Calculated properties

orthorhombic BaInBi<sub>3</sub> (Pmn2<sub>1</sub>) by r2SCAN+rVV10 -> DOS at E<sub>F</sub> with SOC 0.52 per eV per atom
monoclinic Ca<sub>2</sub>Au<sub>8</sub>Sn (C2/m) by r²SCAN -> DOS at E<sub>F</sub> with SOC 0.32 per eV per atom
cubic CrFeSb (F-43m) by r²SCAN -> DOS at E<sub>F</sub> with SOC 0.62 per eV per atom
rhombohedral SrRh<sub>2</sub>Sb (R-3m) by r²SCAN -> DOS at E<sub>F</sub> with SOC 0.51 per eV per atom
trigonal Ac<sub>3</sub>Ni<sub>2</sub>GaO<sub>9</sub> (P-3m1) by r2SCAN+U -> DOS at E<sub>F</sub> with SOC 0.09 per eV per atom
orthorhombic NbW<sub>2</sub> (Fmmm) by r²SCAN -> DOS at E<sub>F</sub> with SOC 0.43 per eV per atom, atomization energy per atom with SOC 7.23 eV per atom
rhombohedral Na<sub>3</sub>Cr<sub>3</sub>TaSe<sub>8</sub> (R-3m) by r²SCAN -> DOS at E<sub>F</sub> with SOC 0.17 per eV per atom
hexagonal Sc<sub>6</sub>PtSb<sub>2</sub> (P-62m) by r²SCAN -> DOS at E<sub>F</sub> with SOC 0.69 per eV per atom